Simulation summary

* Pb8Se3Te5 (space group Pmm2), neutral Te vacancy (site 2 of 3), 32-atom cell: RS-DDH+SOC (remark: doubtful) computed energy gap between occupied and unoccupied states 0.000 eV
* Ga2S2Te (space group I4_1md, #109), substitutional Sb on the S site (Sb_S), 1 in 12: HSE06 computed energy gap between occupied and unoccupied states 0.000 eV
* ordered Si0.5Ge0.25Sn0.25 (space group P-3m1, #164), neutral Si vacancy (V_Si) (next to 1 Ge and 3 Sn), 32-atom cell: LDA computed energy gap between occupied and unoccupied states 0.000 eV
* CaPdO3 (calcium palladium oxide) (space group P6_322, #182), substitutional Na on the Ca site (Na_Ca), 1 in 6: DSH computed energy gap between occupied and unoccupied states 0.000 eV, total spin moment per cell 1 Bohr magnetons, highest spin moment of any atom 0.118 Bohr magnetons
* YAuO2 (yttrium gold oxide) (space group P6_3/mmc, #194), neutral interstitial O (O_i), 32-atom cell: BLYP (remark: doubtful: the k-points may have missed a band edge, or a crossing of bands) computed energy gap between occupied and unoccupied states 0.478 eV
* Ga3In5Se7S (space group P1, #1), substitutional Si on the Ga site (Si_Ga) (site 2 of 3), 1 in 6: LDA computed energy gap between occupied and unoccupied states 0.000 eV
* rhombohedral β-CuCNS, substitutional Fe on the Cu site (Fe_Cu), 1 in 8: PBEsol computed energy gap between occupied and unoccupied states 0.602 eV
* Ga4In4As3Sb5 (space group P1, #1), neutral Ga vacancy (V_Ga) (site 3 of 4), 32-atom cell: HSE06 computed energy gap between occupied and unoccupied states 0.000 eV
* PbSe (space group P-3m1): HSE06 computed energy gap between occupied and unoccupied states 0.175 eV
* copper cadmium germanium selenide (space group Pc, #7): HISS computed energy gap between occupied and unoccupied states 1.326 eV
* cadmium cyanamide (space group R-3m, #166), substitutional vanadium on the Cd site, 25% V: r2SCAN+SOC computed energy gap between occupied and unoccupied states 0.919 eV
* Si7GeSn6 (space group Imm2, #44), neutral Sn vacancy (V_Sn) (site 5 of 6), 28-atom cell: optB88-vdW computed energy gap between occupied and unoccupied states 0.000 eV